Simulation summary

Ti₂NF₂Br [Pmmm] | DFT (LDA) | electronic density of states near the Fermi level (within about 0.2 eV) 0.398 states/eV per atom